a free-standing TiO2(100) thin film (rutile, P42/mnm, 6 cation layers) (unpassivated) was studied in one-shot HSE06 on r2SCAN+rVV10 orbitals and geometries (remark: not checked against measurements; these methods wrongly put other TiO2 phases below rutile), where its energy above the bulk P42/mnm rutile phase equals 211.5 meV per cation.